Simulation summary

Compound  Symmetry  Case  Method  Mean linear thermal expansion from 300 K to 1200 K in dynamics under a universal potential [10⁻⁶/K]  Largest less least expansion among the cell's axes, from 300 K to 1200 K, in dynamics under a universal potential [10⁻⁶/K]
CsAlTiO₄  F-43m, no. 216  temperature: 1200  PET-MAD  1.5  0.0